Computed values

bare W(110), reaction Mo(MeCp)(CO)2(NO) → O* + C8H7MoNO2* (Mo(MeCp)(CO)2(NO) = dicarbonyl(methylcyclopentadienyl)(nitrosyl)molybdenum) at a full inhibitor layer of acetic acid (bound by AcOH → C2H3O2* + ½ H2; 7.4 per nm²), less one molecule per cell,, 1.48 nm² cell; r2SCAN+rVV10; q$_{Bader}$ of the reacting W atom at the transition state: 0.65 e; q$_{Bader}$ of the reacting N atom at the transition state: -0.57 e; q$_{Bader}$ of the reacting O atom at the transition state: -0.76 e